| Formula | Space group | Method | Result |
|---|---|---|---|
| CaCu2Ga2 | I4/mmm | r2SCAN meta-GGA | average QTAIM charge of Ca 1.42 e; average QTAIM charge of Cu -0.41 e; average QTAIM charge of Ga -0.30 e |
| Ag2ZrSe3 | P1 | r2SCAN meta-GGA | shear modulus G 17.8 GPa; E 47.3 GPa; Poisson coefficient 0.33; mass per unit volume 6.53 g cm⁻³; hydrostatic bulk modulus 45.0 GPa; Ranganathan–Ostoja-Starzewski anisotropy index 0.87 |